Simulation summary

When α-SnO (P4/nmm) (+2% biaxial strain in the (001) plane) is calculated with DFT-LDA, the lowest ω<sub>opt</sub>(Γ) (< 0 if imaginary) is 109.0 1/cm.

When VW7N8 (P3m1) is calculated with SevenNet-0 (machine-learned potential), the lowest ω<sub>opt</sub>(Γ) (< 0 if imaginary) is 38.50 1/cm.

When LiMn<sub>6</sub>In<sub>3</sub>Sb<sub>3</sub> (P-6m2, No. 187) is calculated with SevenNet-0 (machine-learned potential), the lowest ω<sub>opt</sub>(Γ) (< 0 if imaginary) is 14.83 1/cm.

When HfTa (P4/mmm, No. 123) is calculated with DFT (PBE), the lowest ω<sub>opt</sub>(Γ) (< 0 if imaginary) is 84.32 1/cm.

When an ultrathin sheet of ordered W<sub>0.5</sub>Mo<sub>0.5</sub>S<sub>2</sub> (uniaxial strain ε<sub>xx</sub> = +3.2%, x ∥ shortest lattice vector) is calculated with Stillinger-Weber (force field), the lowest ω<sub>opt</sub>(Γ) (< 0 if imaginary) is 141.7 1/cm.

We ran DFT (PBE) on wurtzite CdS (at 1 GPa) and found that its lowest ω<sub>opt</sub>(Γ) (< 0 if imaginary) is 41.43 1/cm.

We ran DFT (PBE) on ordered MgSn<sub>0.5</sub>Si<sub>0.5</sub>O<sub>3</sub> (R3, No. 146) (uniaxial [0001] strain of +1.2%) and found that its lowest ω<sub>opt</sub>(Γ) (< 0 if imaginary) is 186.5 1/cm, its orientationally averaged electronic relative permittivity ε<sub>r</sub>,∞ is 3.572, its mean long-wavelength refractive index is 1.890 and its optical anisotropy Δn (n<sub>e</sub> − n<sub>o</sub>) is -0.105.

When 4H-ZnS (P6<sub>3</sub>mc, No. 186) is calculated with CHGNet 0.3.0 (machine-learned potential), the lowest ω<sub>opt</sub>(Γ) (< 0 if imaginary) is 49.87 1/cm.

When ordered BaCuP<sub>0.5</sub>Sb<sub>0.5</sub> (P-6m2, No. 187) is calculated with PET-OMAD-S (machine-learned potential), the lowest ω<sub>opt</sub>(Γ) (< 0 if imaginary) is 66.43 1/cm.

When ordered GaTe<sub>0.5</sub>Se<sub>0.5</sub> (P-3m1, No. 164) (uniaxial [1-100] strain of +1.5%) is calculated with PBE+D3(BJ), the lowest ω<sub>opt</sub>(Γ) (< 0 if imaginary) is 19.19 1/cm.

In the lab, unstrained Ta2O5 (phase not stated) shows an electronic permittivity of 4.8 and a refractive index of 2.28 (at 400 nm). We ran r2SCAN meta-GGA on Ta<sub>2</sub>O<sub>5</sub> (Cmmm, No. 65) (biaxially strained by +2.25% in the (001) plane, cell otherwise fixed) and found that its lowest ω<sub>opt</sub>(Γ) (< 0 if imaginary) is -90.66 1/cm, its orientationally averaged electronic relative permittivity ε<sub>r</sub>,∞ is 4.925 and its mean long-wavelength refractive index is 2.219.

When SbOBr (Pnma, No. 62) is calculated with PBE+D3(BJ), the lowest ω<sub>opt</sub>(Γ) (< 0 if imaginary) is 39.06 1/cm.

When TiSi<sub>2</sub>O<sub>6</sub> (C2, No. 5) is calculated with rigid-ion Morse (force field), the lowest ω<sub>opt</sub>(Γ) (< 0 if imaginary) is 118.4 1/cm.

We ran PET-OMAD-S (machine-learned potential) on zincblende AlP (under biaxial strain of +1.5% in the (001) plane) and found that its lowest ω<sub>opt</sub>(Γ) (< 0 if imaginary) is 422.0 1/cm.

We ran PET-MAD-S 1.6 (machine-learned potential) on Li4AgI5 (I4/mmm) and found that its lowest ω<sub>opt</sub>(Γ) (< 0 if imaginary) is 30.19 1/cm.

When YSc<sub>2</sub>N<sub>3</sub> (Immm, No. 71) is calculated with DFT-LDA, the lowest ω<sub>opt</sub>(Γ) (< 0 if imaginary) is 158.0 1/cm.